[r2SCAN on r2SCAN+rVV10 geometries] Si(100)-(2×1):H with H–Si–Si–H dimers, Mn atom (in C7H9Mn; bonded to 5 C, and to Si of the surface) of the adsorbed product of the step Si-H* + Mn(EtCp)2 → Si-Mn(EtCp)* + EtCpH, coverage = 0.85/nm2 (remark: the product may have lower forms): Mn Bader charge (ground state) = 0.94 e, Mn atomic spin moment (ground state) = 4.13 Bohr magnetons
[r²SCAN] tantalum nitride in P-6m2, Mn interstitial defect: net Bader charge of manganese = -0.17 e, magnetic moment on the Mn atom = 0.39 Bohr magnetons, relaxation volume = 15.1 Å^3, shortest Mn-N interatomic distance = 1.78 angstrom, shortest Mn-Ta interatomic distance = 2.28 angstrom
[r²SCAN] IrAl in Pm-3m, Mn migration by the vacancy mechanism, on Al's site, paired with a vacancy of Al: QB(Mn, TS) from Bader charge analysis = 0.91 e, local magnetic moment on Mn in the transition state = 4.00 Bohr magnetons, defect relaxation volume in the saddle-point configuration = 2.4 Å^3, shortest Mn–Ir separation in the transition-state geometry = 2.37 angstrom
[r²SCAN] titanium diboride in P6/mmm, Mn_i diffusion: QB(Mn, TS) from Bader charge analysis = -0.13 e, local magnetic moment on Mn in the transition state = 0.33 Bohr magnetons, defect relaxation volume in the saddle-point configuration = 16.9 Å^3, shortest Mn–Ti separation in the transition-state geometry = 1.85 angstrom, shortest Mn–B separation in the transition-state geometry = 1.88 angstrom
[r²SCAN] ZrSi2 in Cmcm, interstitial Mn: net Bader charge of manganese = -0.67 e, magnetic moment on the Mn atom = 0 Bohr magnetons, relaxation volume = 10.5 Å^3, shortest Mn-Si interatomic distance = 2.21 angstrom
[r²SCAN] iridium oxide in P42/mnm, Mn atom occupying an O lattice site: net Bader charge of manganese = 1.23 e, magnetic moment on the Mn atom = 3.54 Bohr magnetons, relaxation volume = 7.9 Å^3, shortest Mn-O interatomic distance = 1.98 angstrom, shortest Mn-Ir interatomic distance = 2.33 angstrom
[r²SCAN] Ru2Al3 in I4/mmm, Mn on Ru's site: net Bader charge of manganese = -0.19 e, magnetic moment on the Mn atom = 3.25 Bohr magnetons, relaxation volume = 1.8 Å^3, shortest Mn-Al interatomic distance = 2.63 angstrom, shortest Mn-Ru interatomic distance = 2.76 angstrom